Simulation summary

* clean GaSb(110) surface, reaction Te(C2H5)2(g) → TeC2H5* + C2H5* (dissociative adsorption; TeC2H5 goes to the Sb atom and C2H5 to the Ga atom) at two bonded surface atoms (bare Ga and bare Sb), periodic surface cell, 1.58 nm²: RPBE//r2SCAN+rVV10 (remark: r2SCAN+rVV10 missed its lab check on barriers) activation barrier (from the adsorbed state) 1.66 eV, transition-state energy (relative to the separated reactants) 1.35 eV, reverse barrier 0.80 eV
* bare c(4×4)β-reconstructed GaAs(001) surface, neutral Te atom on As's site, periodic surface cell, 1.28 nm²: HSE06-D3(BJ)//r2SCAN+rVV10 (remark: r2SCAN+rVV10 missed its lab check; may include the trapping of the dopant's carrier) segregation energy from the eighth atomic layer to the top atomic layer (negative if favourable) -0.65 eV, segregation energy from the eighth atomic layer to the second atomic layer (a fourfold site next to two anions) (negative if favourable) -0.52 eV, segregation energy from the eighth atomic layer to the second atomic layer (a threefold site next to one anion) (negative if favourable) -1.11 eV, segregation energy from the eighth atomic layer to the fourth atomic layer (negative if favourable) -0.44 eV, segregation energy from the eighth atomic layer to the sixth atomic layer (negative if favourable) -0.15 eV
* wurtzite-structure GaN containing 16.7 at.% calcium and 16.7 at.% zirconium relative to total cations, (0001) film, ε_xx = ε_yy = 0%, single SQS cell (Ga₃₂Ca₈Zr₈N₄₈): r2SCAN+rVV10 volume per cation site 25.80 Å³, c/a ratio 1.577, mean internal parameter u 0.3861, mean in-plane stress (positive if tensile) 0.0 GPa
* prereaction complex for the ligand exchange WH₃Br₂(g) + BH₃(g) → WH₄Br(g) + BH₂Br(g), multiplicity: doublet: PBE0-D3(BJ)//ωB97X-D3(BJ) (remark: not checked against measurements; strong spin-orbit coupling is left out) enthalpy at 298 K relative to the separated reactants -173.8 kJ/mol
* amorphous Ga-Zn oxide (Ga:Zn = 1:2), O atom (of a hydroxyl; neighbours Zn at 2.06 Å (which has 4 O), Zn at 2.21 Å (4 O), Zn at 2.30 Å (5 O); H at 0.973 Å; 0.97 Å from the defect) at interstitial H (charge +1; as a hydroxyl; nearest metals Zn at 2.5 Å, Zn at 2.5 Å, Zn at 2.7 Å, Zn at 2.9 Å and Zn at 3.2 Å), 1 eV broadening, energy scale calibrated to ZnO's measured peak: r2SCAN with half a core hole (remark: not checked against measurements; a learned potential made the glass; includes a lasting rearrangement of the glass) peak cross-section of the O K-edge absorption (1st of 3 peaks) 1.16 Mb, peak cross-section of the O K-edge absorption (2nd of 3 peaks) 1.38 Mb, peak cross-section of the O K-edge absorption (3rd of 3 peaks) 0.90 Mb
* Cu/Os(0001) (single adatom, B step, triangular microfacet): transition-state theory on r2SCAN+rVV10 (remark: this method missed its lab check on barriers) rate per path of hopping along the step's foot (25 °C) 5400 s⁻¹, rate per path of hopping along the step's foot (100 °C) 280000 s⁻¹, rate per path of hopping along the step's foot (250 °C) 2.5e+07 s⁻¹, rate per path of hopping along the step's foot (400 °C) 3e+08 s⁻¹
* C (Fd-3m), Au on C's site, charge +1, spin 1, about C3v symmetry: PBEsol on HSE06 geometries net spin on all the Au atoms 0.38 electrons, net spin on all the C atoms 1.62 electrons
* quartz (silicon(IV) oxide) (P3₂21), As atom occupying a Si lattice site adjacent to a Sn atom occupying a Si lattice site, charge 0, spin 1/2, about C1 symmetry, nucleus: O with 1 Si at 1.62 Å and 1 As at 1.79 Å, 1.79 Å from the atom with the most spin: hybrid DFT (HSE06) (remark: this charge is never the stable one) principal ¹⁷O hyperfine value (smallest in size) -117 MHz, principal ¹⁷O hyperfine value (middle in size) -118 MHz, principal ¹⁷O hyperfine value (largest in size) -214 MHz, core-polarization part of the isotropic ¹⁷O hyperfine coupling 24.6 MHz
* diantimony tritelluride, struck Te lattice atom, tetradymite, 140-atom cell, T = 0 K, lattice relaxed with r2SCAN+rVV10, knock-on atom with 3 Sb neighbours, launched along [0.09 0.91 -1 0.08], 16° from pointing straight at a bonded neighbour, 0.8 Å miss distance from the Sb atom 2.9 Å ahead, one MD trajectory, recoil energy 17.2 eV: PBEsol on r2SCAN geometries (remark: not checked against measurements) energy stored in the relaxed damage 1.00 eV
* O vacancy near the amorphous SiO₂/amorphous InGaZnO₄ interface, 5.6 Å from interface 1 on the amorphous SiO₂ side: TASK (remark: one site in one model; shallow levels aren't counted; includes a wider rearrangement of the stack) stable charge across the gap of amorphous InGaZnO4 2 e
* lateral P diffusion within the coincidence-lattice interface of Rh(111) on N-terminated TiN(111), periodic interface cell with 16:13 surface cells, 13.9° between the lattices, TiN strain -0.4% × -0.4%: DFT-PBEsol (remark: the same calculation in r2SCAN missed its lab check; an idealized interface) activation energy including any defect formation (along [-101]) 1.27 eV, activation energy including any defect formation (along [1-21]) 1.27 eV, activation energy in the easiest direction minus the bulk's -1.24 eV, activation energy in the easiest direction minus the bulk's, plus the segregation energy -1.80 eV
* Si(100)-2×1 saturated with one NH₂ and one H per dimer (NH₂ groups aligned on one side of the row), gain peak (mostly the symmetric N-H stretch of NH2 bonded to Si) in the infrared difference spectrum (after less before, reacting groups only, field normal to the surface, 20 cm-1 line width) of the step N-H* + HfCl4 → N-HfCl3* + HCl, supercell cross-section 1.2 nm²: r2SCAN+rVV10 (remark: not checked against measurements; the product may have lower forms) infrared intensity gained (per cell, as that of one line of the same height) 2.4 km/mol
* heavily Ti-doped ZnO (P6₃mc) at a doping level of 5.9×10²⁰ cm⁻³ (1.39% of Zn replaced), regularly spaced neutral dopants, constrained to the pristine r2SCAN cell: DFT (r2SCAN) (remark: the same calculation in HSE06 missed its lab check) change from spin-orbit coupling in the optical effective mass (undoped host with as many electrons in rigid bands) 0.0 %
* O-precovered Ru(10-15) (8.9 O per nm²) with adsorbed CHOH, cell cross-section 1.35 nm^2: optB88-vdW//rev-vdW-DF2 (remark: the same calculation in rev-vdW-DF2 missed its lab check on clean surfaces; the search may have missed a lower arrangement of the layer) formation energy (against CH4(g), H2O(g) and H2(g)) 1.26 eV, change in adsorption energy from the clean surface (positive if weaker) 0.41 eV
* amorphous In-Ga-Zn oxide (In:Ga:Zn = 2:1:2), O atom (bonded to 2 In, 1 Ga and 1 Zn; 2.60 Å from the defect) at interstitial H (charge -1; as H on metal; nearest metals Zn at 1.6 Å, Ga at 1.8 Å, In at 2.8 Å, In at 3.1 Å and In at 3.3 Å): HSE06 on r2SCAN geometries (remark: such values missed their lab check; a learned potential made the glass; usually not the lowest form at this charge) quadrupole coupling C_Q of ¹⁷O -2.90 MHz
* acetic acid adsorbed on GaN(0001), with three Cl for every four top Ga atoms, not dissociated, surface concentration 0.95E14 cm-2: rev-vdW-DF2//r2SCAN+rVV10 (remark: not checked against measurements; the slab has an unscreened polarization field; a bond of the surface opens) adsorption energy (negative if bound) -0.46 eV
* Si(001)-(2×1)-Br surface, neutral Pb atom on Si's site, periodic surface cell, 2.36 nm²: RPBE//r2SCAN+rVV10 (remark: r2SCAN+rVV10 missed its lab check) segregation energy from the ninth atomic layer to the sixth atomic layer (negative if favourable) -0.02 eV
* added carbon atom in amorphous Ti₄₇N₃₃O₂₀, avg. over cells, w/o ZPE: RPBE on rescaled r2SCAN geometries (remark: not checked against measurements; an unconverged hop may be higher; the chain of hops may not join up in DFT; for H in metallic glasses such barriers are mostly above the measured ones; a learned potential made the glass) activation energy of permeation (per atom, from diamond) 3.27 eV
* the gas-phase oxidative addition Cu(acac) + HCl → CuH(acac)Cl, acac: acetylacetonate: ωB97M-V//ωB97X-D3(BJ) (remark: this method missed its lab check on transition metals' reaction enthalpies; a species has a lower, rearranged form; a species is a high-lying triplet, not what would really form) reaction enthalpy at 298 K 138.6 kJ/mol, Gibbs energy of reaction at 100 °C and 1 bar 182.5 kJ/mol, Gibbs energy of reaction at 200 °C and 1 bar 194.5 kJ/mol, Gibbs energy of reaction at 300 °C and 1 bar 206.4 kJ/mol, Gibbs energy of reaction at 400 °C and 1 bar 218.1 kJ/mol
* transition state of the gas-phase abstraction Cu(hfac)(vtms) + H → Cu(Si(CH2)(CH3)2(CHCH2))(hfac) + H2, doublet path; hfac: hexafluoroacetylacetonate, vtms: vinyltrimethylsilane, SiC5H12: ωB97X-D3(BJ) magnitude of the imaginary frequency 1443 cm-1, total Hirshfeld charge on the first reactant's atoms 0.02 e, net spin population on the first reactant's atoms 0.59
* Si₄₀O₄₀N₁₈C₁₀H₁₄ model of amorphous SiOCN with 11 at.% hydrogen, one Ne atom, at one cell's bottleneck, in a ring of 8 Si, 2 C, 1 N and 5 O atoms, centred 2.07 Å from the nearest atom of the undisturbed glass, closest contact Ne to H 2.28 Å, at the transition state: r2SCAN+rVV10 (remark: the glass is a bond-switching model) harmonic wavenumber of the guest with the glass held still (highest mode) 250 cm-1, harmonic wavenumber of the guest with the glass held still (2nd highest mode) 110 cm-1
* 4H-SiC(0001) slab with one H adsorbed on every first-layer Si atom, band of the antisymmetric Hf-N stretch of N bonded to two C and Hf (mixed with the rock of CH3 bonded to N; symmetric N-C stretch of CH3 bonded to N; 2 modes per cell) at the reacting site after the step Si-H* + Hf(NMe2)4 → Si-Hf(NMe2)3* + HNMe2, supercell cross-section 1.0 nm²: DFT-PBEsol (remark: not checked against measurements; the product may have lower forms; rough, from few k-points) infrared intensity (per cell, summed over both in-plane directions) 86 km/mol
* rock salt lead monoselenide, Ag interstitial: DD-RSH-CAM + a hydrogenic model with r2SCAN's band mass (remark: a lower state may be missing; spin-orbit coupling matters here, and is left out; less sure for a partly filled d or f shell; this method missed its lab check) transition level above valence band (+1/0) 0.54 eV, transition level below conduction band (+1/0) 0.00 eV
* In on Si's site with added H near the interface of SiO2 on Si0.75Ge0.25(001) strained to Si, 3.5 Å into the Si0.75Ge0.25 from interface 1: DFT (r2SCAN) (remark: one site in one model; not checked against measurements) binding energy (positive if bound) relative to a free H atom (Fermi level at the VBM of Si0.75Ge0.25) 2.11 eV, binding energy (positive if bound) relative to a free H atom (Fermi level at mid-gap of Si0.75Ge0.25) 1.82 eV, binding energy (positive if bound) relative to a free H atom (Fermi level at the CBM of Si0.75Ge0.25) 1.54 eV